Simulation summary

amorphous InGaZnO4 surface with an OH density of 6.9 nm⁻², reaction [C4H9S]* + Hf(NMe2)4 → NMe2* + [C4H9S]Hf(NMe2)3 (Hf(NMe2)4 = tetrakis(dimethylamido)hafnium) at a full inhibitor layer of butanethiol (bound by BuSH + OH* → C4H9S* + H2O; 5.2 per nm²), cell footprint 1.16 nm², gas pressure set to 10 Pa | transition-state theory on optB88-vdW//r2SCAN+rVV10 (remark: not checked against measurements; a higher saddle may lie on the way; from a constrained structure, not a true saddle; one patch of a glass that a learned potential made; the slab has a lower form; with estimated vibrations) | Arrhenius activation energy of the reaction from the adsorbed state (250 °C) 2.31 eV | log10 of the rate constant of the reaction from the adsorbed state in s⁻¹ (250 °C) -12.7 | log10 of the reverse rate constant in s⁻¹ (250 °C) 0.0 | log10 of the reaction probability per collision (250 °C) -23.0
monoclinic ZrO2, space group P21/c, with Ge substituted on 6.25% of the cation sublattice, film constrained in plane to the (001) net of the polar phase, biaxially strained by +2%, own lowest-energy orientation, alloy modeled by one Zr30Ge2O64 SQS | HSE06 on r2SCAN+rVV10 geometries (remark: not checked against measurements) | highest filled level relative to the polar Pca21 film's (aligned at the anions) 0.03 eV | lowest empty level relative to the polar Pca21 film's (aligned at the anions) -0.25 eV
splitting of CH3CCHCCH2* into CH3CCH* + CH2C* on the mixed aluminum/rhodium-terminated RhAl(110) surface | rev-vdW-DF2 (remark: not checked against measurements) | reaction energy (each species adsorbed separately) 0.20 eV
SiH(CH3)3(ads) on Ru(0001) | RPBE//rev-vdW-DF2 (remark: the same calculation in rev-vdW-DF2 missed its lab check) | adsorption energy (negative if bound) 0.35 eV | formation energy (against CH4(g), SiH4(g) and H2(g)) 1.34 eV
hydrogen interstitial (H_i) in amorphous In-Zn oxide with In:Zn = 1:1, charge state -1, H forms a hydroxyl on an O with three In neighbours (2.20, 2.24, 2.27 Å), nearest other O 1.6 Å from H | DFT (r2SCAN) (remark: a learned potential made the glass; this method's wavenumbers just missed their lab check) | harmonic O-H stretch wavenumber 2847 cm-1 | O-H bond length 1.007 Å | Bader charge of H 0.60 e
polar orthorhombic (Pca2_1) ZrO2, La on 6.25% of cation sites, Ga on 6.25% of cation sites, compensating O vacancies on 3.12% of O sites, fully relaxed, one Zr28La2Ga2O62 special quasirandom structure (SQS), single-domain, x_1 along the long axis and x_3 along P, with P referenced to fluorite | DFT (r2SCAN) (remark: not checked against measurements; the polar phase is strongly distorted) | piezoelectric constant d33 0.2 pm/V | piezoelectric constant d31 7.2 pm/V | piezoelectric constant d32 -10.3 pm/V | piezoelectric constant d15 -1.9 pm/V | piezoelectric constant d24 19.8 pm/V | piezoelectric constant d33,f of a clamped film (along c) -1.92 pm/V
Mo adatom at a close-packed Ir(100) step | transition-state theory on r2SCAN+rVV10 (remark: this method missed its lab check on barriers) | rate per path of hopping along the step's foot (25 °C) 3.2e-07 s⁻¹ | rate per path of hopping along the step's foot (100 °C) 0.0025 s⁻¹ | rate per path of hopping along the step's foot (250 °C) 67 s⁻¹ | rate per path of hopping along the step's foot (400 °C) 19000 s⁻¹
zinc-blende Ge0.5Si0.5, substitutional vanadium impurity at the Ge site, optimal growth conditions for doping, V at -1.39 eV and Ge at 0 eV on a chemical-potential scale where the pure elements are 0 | r2SCAN with HSE06 band edges (remark: the defect may not keep this charge in a larger cell; not checked against measurements) | formation energy with Fermi level at valence band top (charge +1) 3.94 eV
Mn + Kr system (two neutral atoms in free space), state: lowest found, energy reference: free atoms | scalar-relativistic CCSD(T) (remark: not checked against measurements) | interaction energy (0.8 Å apart) 306.8 eV | interaction energy (0.9 Å apart) 188.8 eV | interaction energy (1 Å apart) 120.4 eV | interaction energy (1.1 Å apart) 78.74 eV | interaction energy (1.2 Å apart) 52.41 eV | interaction energy (1.3 Å apart) 35.66 eV
wurtzite GaN in P63mc, Sb on N's site, net spin 1 μB at charge +1 and 0 μB at charge 0 | hybrid DFT (HSE06) (remark: such values missed their lab check) | emission width at 0 K (electron capture at charge +1) 0.39 eV | emission width at 0 K (hole capture at charge 0) 0.36 eV
hydroxylated (0001) surface of α-Al2O3 at a bridging OH coverage of 15.3 nm⁻², band of the bend of OH bonded to two Al (the 4th highest in wavenumber of 4 such; one mode per cell) at the reacting site after the step O-H* + O-HfCl3* → (O)2HfCl2* + HCl (earlier: HfCl4 binds at O-H and loses Cl as HCl), 1.4 nm² supercell | DFT (PBEsol) (remark: not checked against measurements; the product may have lower forms; less sure, as it couples to atoms that were held; rough, from few k-points) | infrared intensity (per cell, summed over both in-plane directions) 240 km/mol
anion dissociation (IrF6⁻ → IrF5⁻ + F, gas phase) | ωB97M-V//ωB97X-D3(BJ) (remark: not checked against measurements; far from the other functionals; includes a large, rough spin-orbit shift) | dissociation energy at 0 K 3.79 eV
substitutional defect Ti_S in an unsupported 1T-SnS2 sheet one monolayer thick | r2SCAN+rVV10+SOC (remark: the same atoms are lower as another defect; such values missed their lab check) | transition level above valence band (+1/0) 1.23 eV | transition level below conduction band (+1/0) 0.72 eV | transition level relative to the vacuum level (+1/0) -5.88 eV | transition level above valence band (0/-1) 1.83 eV | transition level below conduction band (0/-1) 0.12 eV | transition level relative to the vacuum level (0/-1) -5.28 eV
Nb in Im-3m, free-standing (111) slab, 1.15 nm thick,, 12 monolayers | RPBE on rescaled r2SCAN geometries (remark: functionals differ widely on its moments) | largest atomic magnetic moment 0.00 μB
amorphous Ga-Zn mixed oxide with a molar Ga-to-Zn ratio of 2:1, Ga atom (neighbours O at 1.82, 1.84, 1.86 and 1.90 Å; nearest metal Zn at 2.82 Å; 3.23 Å from the defect) at an O vacancy (charge +1; the missing O was bonded to 2 Ga and 1 Zn; nearest metals Zn at 1.6 Å, Ga at 1.7 Å, Ga at 2.7 Å, Ga at 3.2 Å and Ga at 3.5 Å) | HSE06 on r2SCAN geometries (remark: not checked against measurements; a learned potential made the glass; this method's Ga and In couplings were 30 to 70% too small in two measured radicals; the isotropic part lacks core polarization; this form is never the stable one in HSE06) | isotropic ⁶⁹Ga hyperfine coupling -26.3 MHz | principal ⁶⁹Ga hyperfine value (smallest in size) -25.6 MHz | principal ⁶⁹Ga hyperfine value (middle in size) -26.0 MHz | principal ⁶⁹Ga hyperfine value (largest in size) -27.3 MHz
4H-CSi, point defect Pd_Si, Si_h site, net magnetic moment 0 μB when the charge is +2 and 1 μB when it is +1 | DFT (r2SCAN) (remark: this method missed its lab check) | transition level above valence band (+2/+1) 0.14 eV | transition level below conduction band (+2/+1) 2.47 eV